{"compound": "methylated amorphous SiO2 with 2.8 × 10¹⁴ Si-CH3/cm² and 1.4 × 10¹⁴ OH/cm² (SiOCH model)", "system": "reaction O-H* + SiH3(NSi2H6) → O-SiH2(NSi2H6)* + H2, simulation cell cross-section 1.45 nm²", "method": "rev-vdW-DF2//r2SCAN+rVV10", "remark": "r2SCAN+rVV10 missed its lab check on barriers; one patch of a glass that a learned potential made; the slab may have a lower form", "activation barrier relative to the adsorbed state [eV]": 1.46, "transition-state energy referenced to the reactants at infinite separation [eV]": 0.93}
{"compound": "Si(110) with one H on each top Si atom", "system": "etch step I(g) → I (on its neighbour Si), with the surface's Si-Si parted (the first reaction of I• near the Si-Si chain bond of (*Si)(*SiH)2SiI), 1.25 nm^2 surface supercell", "method": "HSE06-D3(BJ)//r2SCAN+rVV10", "remark": "this method missed its lab check on barriers; a barrierless path may exist; another bond may react more easily; semilocal DFT tends to lower or remove radicals' barriers", "Ea from the adsorbed state [eV]": 0.24, "energy barrier for the back reaction [eV]": 0.21}